Simulation summary

| formula | symmetry | theory | theoretical lowest direct band-gap energy E_dir [eV] |
|---|---|---|---|
| SrCaSn2O6 | P4/mmm | HSE06@PBE | 3.785 |